DFT results

| compound | system | method | remark | quadrupole coupling C_Q of ¹¹⁵In [MHz] |
|---|---|---|---|---|
| amorphous InGaZnO4 | In atom (bonded to 6 O; 3.75 Å from the defect) at an O vacancy (charge 0; the missing O was bonded to 3 In and 1 Zn; nearest metals In at 1.3 Å, In at 2.1 Å, Zn at 2.2 Å, In at 2.9 Å and Ga at 3.0 Å) | LAK on r2SCAN geometries | such values missed their lab check, which had only other elements; a learned potential made the glass | 226 |